Computed values

crystal & symmetry & system & functional & result \\
\hline
NiAs-type CuSn & P6$_{3}$/mmc & (10-10) plane strained biaxially by -2.4% & DFT (LDA) & density of states within about 0.2 eV of the Fermi level 0.324 states/eV per atom; mean Fermi velocity 11.63 10⁵ m/s \\
alpha-Pt$_{2}$Si & - & - & WC & density of states within about 0.2 eV of the Fermi level 0.252 states/eV per atom; mean Fermi velocity 10.41 10⁵ m/s \\
NiPdGe & P4/nmm & (110) plane strained biaxially by +0.75% & hybrid DFT (HSE06) & density of states within about 0.2 eV of the Fermi level 0.134 states/eV per atom; energy relative to the unstrained cell 1.549 meV/atom; mean in-plane stress, positive in tension 2.446 GPa \\
RuMoW$_{2}$ & Fm-3m & in the unit cell of Nb$_{2}$MoRu & hybrid DFT (HSE06) & density of states within about 0.2 eV of the Fermi level 0.851 states/eV per atom; mean Fermi velocity 4.594 10⁵ m/s \\
In$_{2}$Cu$_{3}$ & P-3m1 & - & HSE12 & density of states within about 0.2 eV of the Fermi level 0.207 states/eV per atom \\
Cu$_{2}$LiAu & P4/mmm & - & DFT (LDA) & density of states within about 0.2 eV of the Fermi level 0.274 states/eV per atom; mean Fermi velocity 8.250 10⁵ m/s \\
SnHfS$_{2}$Te$_{2}$ & P3m1 & - & rVV10 & density of states within about 0.2 eV of the Fermi level 0.300 states/eV per atom \\
Ag$_2$CdVTe$_4$ & I$\bar{4}$2m & - & N12 & density of states within about 0.2 eV of the Fermi level 0.392 states/eV per atom; spin polarisation near the Fermi level 97.40 %; largest spin moment on one atom 1.095 μB \\